Computed values

DFT (r2SCAN) run on CdZnO2 in Pmn21 finished: atomic volume = 13.7 A^3/atom
DFT (r2SCAN) run on Re4Al3 intermetallic in I4/mmm, (001) slab finished: E_vac − EF = 2.66 eV
r2SCAN+rVV10 run on In6Cu3TlSiTe13 in P1 finished: energy above the lowest-energy combination of other phases = 41 meV atom⁻¹, E_coh per atom = 3.14 eV/atom
DFT (r2SCAN) run on Y3O2Cl in P63/mmc finished: density = 5.52 g cm⁻³, energy above the lowest-energy combination of other phases = 305 meV atom⁻¹, E_coh per atom = 5.71 eV/atom, Fermi-level density of states = 0.14 per eV per atom
Boltzmann equation in PET-OMat, on a structure that the potential relaxed and DFT didn't run on nickel oxide Ni2O3 in C2/m, temperature: 300 (remark: without scattering by spins) finished: average phonon thermal conductivity at 300 K from Boltzmann transport with an ML potential = 10.64 W m-1 K-1, largest principal value of the lattice thermal conductivity tensor at 300 K (machine learning interatomic potential, phonon BTE) = 17.94 W m-1 K-1, MLIP-BTE phonon thermal conductivity at 300 K, minimised over all directions = 4.26 W m-1 K-1, MLIP-based Boltzmann-transport lattice thermal conductivity anisotropy (highest/lowest direction) at 300 K = 4.21, MLIP-BTE average κ_lat at 300 K with no isotope scattering = 10.83 W m-1 K-1, lattice thermal conductivity along the a axis at 300 K from the Boltzmann transport equation with a machine learning interatomic potential = 7.20 W m-1 K-1
r2SCANh run on ZnAsP in Pna2_1 finished: magnetic moment per atom = 0.00 Bohr magnetons per atom
r2SCAN+rVV10 run on lanthanum manganese telluride LaMnTe4 in P4/nmm finished: formation energy from the elements = -1.01 eV/atom
r2SCAN+rVV10 run on In4SbTe3 in Pm-3m finished: formation energy from the elements = -0.33 eV/atom
DFT (r2SCAN) run on calcium lanthanum rhodium oxide CaLa3Rh4O14 in R-3m, (11-20) slab finished: surface energy per unit area = 1.20 J/m²
Boltzmann equation in r2SCAN run on GaBeBO4 in R3, temperature: 300 finished: r2SCAN BTE lattice thermal conductivity at 300 K, averaged over x, y and z = 21.29 W m-1 K-1, smallest eigenvalue of the κL tensor at 300 K (r2SCAN-BTE) = 18.37 W m-1 K-1, anisotropy factor κ_lat(max)/κ_lat(min) at T = 300 K from the BTE with the r2SCAN meta-GGA = 1.48, r2SCAN BTE mode-averaged phonon linewidth normalized by frequency at 300 K = 0.59 %, proportion of κL due to wave-like phonon tunnelling at 300 K (Boltzmann equation, r2SCAN) = 1.90 %
DFT (r2SCAN) run on calcium iron nitride Ca3FeN3 in P6_3/m, (10-12) slab finished: E_vac − EF = 2.29 eV
DFT (PBEsol) run on Ca8Pd7Ag in Pm-3m, (211) surface finished: E_vac − EF = 2.87 eV